compound; symmetry; theory; result
Nb2 Si6 Ti1; C222, No. 21; PBEsol; "calculated density 5.226 g/cm3; average nearest-neighbor distance ⟨dNN⟩ 2.558 Å; lattice parameter a 4.735 Å; cell length b 8.227 Å; lattice parameter c 6.561 Å; average nearest-neighbor distance at the 10-coordinate Nb site 2.685 Å"
S1 Se1 Ti1; P3m1, No. 156; PBE+D3(BJ); "calculated density 4.553 g/cm3; average nearest-neighbor distance ⟨dNN⟩ 2.449 Å; lattice parameter a 3.415 Å; lattice parameter c 5.737 Å; average nearest-neighbor distance at the 6-coordinate Ti site 2.476 Å"